First-principles data

crystal	case	functional	Bader charge of the reacting Ru atom at the transition state [e]	Bader charge of the reacting Hf atom at the transition state [e]	Bader charge of the reacting N atom at the transition state [e]
bare Ru(0001)	reaction HfCp(NMe2)3 → Hf(C5H5)(NMe2)2* + NMe2* (HfCp(NMe2)3 = (cyclopentadienyl)tris(dimethylamido)hafnium) at a full inhibitor layer of 3-hexyne (bound by hexyne → C6H9* + ½ H2; 3.2 per nm²), less one molecule per cell,, 1.57 nm² cell	r²SCAN+rVV10	0.19	2.27	-1.06